Formula & Symmetry & observed & Functional & Result \\
\hline
InNaTe2 & I-42d & - & r2SCAN+rVV10 & density 4.39 g/cm³; cohesive energy of the solid 2.90 eV/atom \\
KH3ClF3 & R3 & - & r2SCAN+rVV10 & density 1.79 g/cm³; signed distance to the hull of all other phases (positive above) 24 meV per atom; cohesive energy of the solid 3.32 eV/atom \\
Rb2KTeO3F & Cm & - & DFT-LDA & density 4.29 g/cm³ \\
LiHB2O4 & P1 & - & r2SCAN meta-GGA & density 2.15 g/cm³; signed distance to the hull of all other phases (positive above) 57 meV per atom; cohesive energy of the solid 5.71 eV/atom \\
SnTiBa2O6 & Amm2 & - & r2SCAN meta-GGA & density 6.55 g/cm³; signed distance to the hull of all other phases (positive above) 0 meV per atom; cohesive energy of the solid 5.84 eV/atom \\
MnP-type NiSi & Pnma & density = 5.86 g/cm³ (B31 (MnP type)) & r2SCAN meta-GGA & density 6.06 g/cm³; signed distance to the hull of all other phases (positive above) -28 meV per atom; cohesive energy of the solid 5.14 eV/atom; total density of states (TDOS) at EF 0.25 per eV per atom \\
BaHg2I2 & P-3m1 & - & r2SCAN+rVV10 & density 5.80 g/cm³; signed distance to the hull of all other phases (positive above) 186 meV per atom; cohesive energy of the solid 2.39 eV/atom \\
CuSeS & P213 & - & DFT (PBEsol) & density 5.72 g/cm³; total density of states (TDOS) at EF 0.55 per eV per atom \\
LuTlLi2O4 & I-4m2 & - & r2SCAN meta-GGA & density 8.08 g/cm³; cohesive energy of the solid 4.80 eV/atom \\
Hf2CS MAX phase & - & - & r2SCAN meta-GGA & density 11.20 g/cm³; signed distance to the hull of all other phases (positive above) -45 meV per atom; cohesive energy of the solid 7.31 eV/atom; total density of states (TDOS) at EF 0.14 per eV per atom \\
Be2NiLi & Fm-3m & - & r2SCAN meta-GGA & density 3.76 g/cm³; cohesive energy of the solid 3.54 eV/atom; total density of states (TDOS) at EF 0.356 per eV per atom \\
Ca2NaN & P-3m1 & - & r2SCAN meta-GGA & density 1.81 g/cm³; cohesive energy of the solid 3.18 eV/atom; total density of states (TDOS) at EF 0.314 per eV per atom \\
Au2Y3 & P4/mbm & - & r2SCAN meta-GGA & density 8.69 g/cm³; cohesive energy of the solid 4.60 eV/atom \\
Pt5Pd3P & Cmcm & - & r2SCAN meta-GGA & density 16.34 g/cm³; signed distance to the hull of all other phases (positive above) 15 meV per atom; cohesive energy of the solid 5.11 eV/atom; total density of states (TDOS) at EF 0.84 per eV per atom \\
chalcopyrite CdSiAs2 & - & density = 5.12 g/cm³ (chalcopyrite, X-ray density, X-ray diffraction) & r2SCAN meta-GGA & density 5.04 g/cm³ \\
La3CaC6 & R3c & - & r2SCAN meta-GGA & density 5.10 g/cm³; signed distance to the hull of all other phases (positive above) 73 meV per atom; total density of states (TDOS) at EF 0.53 per eV per atom \\
Rb2LiGdCl6 & Fm-3m & - & r2SCAN+rVV10 & density 3.33 g/cm³; signed distance to the hull of all other phases (positive above) 16 meV per atom; cohesive energy of the solid 4.00 eV/atom \\
empressite (AgTe) & - & density = 7.51 g/cm³ (empressite, 298 K) & r2SCAN+rVV10 & density 7.55 g/cm³; signed distance to the hull of all other phases (positive above) 8 meV per atom; cohesive energy of the solid 2.89 eV/atom \\
RhGaO3 & R3c & - & r2SCAN meta-GGA & density 7.22 g/cm³; cohesive energy of the solid 4.83 eV/atom \\
Be2CuCo & I4/mmm & - & DFT (PBEsol) & density 6.59 g/cm³; total density of states (TDOS) at EF 0.49 per eV per atom \\
SnAuLi2 & F-43m & - & r2SCAN meta-GGA & density 8.05 g/cm³; signed distance to the hull of all other phases (positive above) -56 meV per atom; cohesive energy of the solid 3.01 eV/atom; total density of states (TDOS) at EF 0.24 per eV per atom \\
α-Al2O3 & - & density = 3.9 g/cm³ (Dupont fibre), cohesive energy = 731 kcal/mol (corundum) & r2SCAN meta-GGA & density 3.99 g/cm³; signed distance to the hull of all other phases (positive above) -314 meV per atom; cohesive energy of the solid 6.45 eV/atom \\
AgAlSnSe4 & I-4 & - & r2SCAN meta-GGA & density 4.94 g/cm³; signed distance to the hull of all other phases (positive above) 7 meV per atom; cohesive energy of the solid 3.43 eV/atom \\
ReZnMg2N4 & Pmn21 & - & r2SCAN meta-GGA & density 5.86 g/cm³; cohesive energy of the solid 4.52 eV/atom \\